DFT results

Within MACE-MPA-0 (machine-learned potential), tetragonal perovskite NbKO3 is found to have a ΔE relative to Pm-3m of -10.94 meV atom⁻¹.
Within SCAN, AgNbO3 [R-3] (remark: doubtful: it includes the strain energy of another functional's geometry) is found to have a ΔE relative to Pm-3m of -38.78 meV atom⁻¹.
NbNaO3 [Pnma, no. 62] was studied in RPBE (remark: doubtful: it includes the strain energy of another functional's geometry), where its ΔE relative to Pm-3m equals 7.47 meV atom⁻¹.
CdRbBr3 [P63mc, no. 186] was studied in r2SCAN, where its ΔE relative to Pm-3m equals -18.81 meV atom⁻¹.
Cr3Ge [Cmmm, no. 65] was studied in MACE-MPA-0 (machine-learned potential), where its ΔE relative to Pm-3m equals 35.34 meV atom⁻¹.
Within r2SCAN, rhombohedral AlLaO3 [R-3c, no. 167] (remark: doubtful: it includes the strain energy of another functional's geometry) is found to have a ΔE relative to Pm-3m of -1.79 meV atom⁻¹.
Within LDA, HgCsBr3 [P63/mmc, no. 194] (remark: doubtful: it includes the strain energy of another functional's geometry) is found to have a ΔE relative to Pm-3m of 2.74 meV atom⁻¹.
B1 PbSe was studied in PBEsol (remark: doubtful: it includes the strain energy of another functional's geometry), where its ΔE relative to Pm-3m equals -219.2 meV atom⁻¹.
Sb [R-3m, no. 166] (initial space group P21/m) was studied in PET-MAD-S 1.6 (machine-learned potential) (remark: doubtful: it includes the strain energy of another functional's geometry), where its ΔE relative to Pm-3m equals 1.32 meV atom⁻¹.
Bi [Fm-3m, no. 225] was studied in r2SCAN (remark: doubtful: it includes the strain energy of another functional's geometry), where its ΔE relative to Pm-3m equals 228.1 meV atom⁻¹.
PbBaO3 [Imma, no. 74] (initial space group C2/m) was studied in PW91 (remark: doubtful: it includes the strain energy of another functional's geometry), where its ΔE relative to Pm-3m equals -26.95 meV atom⁻¹.
Within SevenNet-l3i5 (machine-learned potential), cubic ZrPbO3 [Pm-3m, no. 221] (input space group Pmmm, No. 47) is found to have a ΔE relative to Pm-3m of 0.00 meV atom⁻¹.
Sn [Pmmn, no. 59] was studied in LDA (remark: doubtful: it includes the strain energy of another functional's geometry), where its ΔE relative to Pm-3m equals -32.13 meV atom⁻¹.
macedonite (TiPbO3) was studied in PBEsol, where its ΔE relative to Pm-3m equals -15.90 meV atom⁻¹.
PbHfO3 [P4mm] was studied in PBE0 (remark: doubtful: it includes the strain energy of another functional's geometry), where its ΔE relative to Pm-3m equals -36.71 meV atom⁻¹.
tetragonal SnSrO3 was studied in rigid-ion Morse (force field), where its ΔE relative to Pm-3m equals -3.71 meV atom⁻¹.
Within PW91, WInO3 [Pm-3m, no. 221] (initial space group R-3c) (remark: doubtful: it includes the strain energy of another functional's geometry) is found to have a ΔE relative to Pm-3m of -1.80 meV atom⁻¹.
Within r2SCAN, YF3 [R-3c] (remark: doubtful: it includes the strain energy of another functional's geometry) is found to have a ΔE relative to Pm-3m of 0.20 meV atom⁻¹.
Within PET-OMat-S (machine-learned potential), Na3SI [Pm-3m, no. 221] (relaxed from the R32 structure) is found to have a ΔE relative to Pm-3m of 0.00 meV atom⁻¹.
rhombohedral TiBaO3 was studied in PBE, where its ΔE relative to Pm-3m equals -14.32 meV atom⁻¹.
AlF3 [Pm-3m] (started as R32) was studied in PBE, where its ΔE relative to Pm-3m equals 0.00 meV atom⁻¹.
Within r²SCAN+D3(BJ), trigonal Te [P3221] is found to have a ΔE relative to Pm-3m of -58.97 meV atom⁻¹.
As [C2/m, no. 12] was studied in r2SCAN (remark: doubtful: it includes the strain energy of another functional's geometry), where its ΔE relative to Pm-3m equals 3.58 meV atom⁻¹.
Within rigid-ion Morse (force field), cubic perovskite ZrCaO3 (initial space group Cmmm) is found to have a ΔE relative to Pm-3m of 0.00 meV atom⁻¹.
cubic perovskite SnPbO3 (input space group Pmmm, No. 47) was studied in PBE, where its ΔE relative to Pm-3m equals 0.00 meV atom⁻¹.
Within PBE, cubic perovskite ZrBaO3 (initial space group R3m) is found to have a ΔE relative to Pm-3m of 0.02 meV atom⁻¹.
TiSrO3 [Amm2, no. 38] was studied in RPBE (remark: doubtful: it includes the strain energy of another functional's geometry), where its ΔE relative to Pm-3m equals -3.71 meV atom⁻¹.
In [R-3m] was studied in r2SCAN (remark: doubtful: it includes the strain energy of another functional's geometry), where its ΔE relative to Pm-3m equals -44.89 meV atom⁻¹.
PbCsBr3 [Amm2, no. 38] was studied in MS2 (remark: doubtful: it includes the strain energy of another functional's geometry), where its ΔE relative to Pm-3m equals -13.78 meV atom⁻¹.
AlYO3 [R-3c, no. 167] was studied in LDA (remark: doubtful: it includes the strain energy of another functional's geometry), where its ΔE relative to Pm-3m equals -103.2 meV atom⁻¹.
Within EAM (force field), FeNi3 [Fm-3m, no. 225] is found to have a ΔE relative to Pm-3m of 168.9 meV atom⁻¹.
cubic perovskite BaGeO3 (initial space group C2/m) was studied in PBEsol+D3 (remark: doubtful: it includes the strain energy of another functional's geometry), where its ΔE relative to Pm-3m equals 0.05 meV atom⁻¹.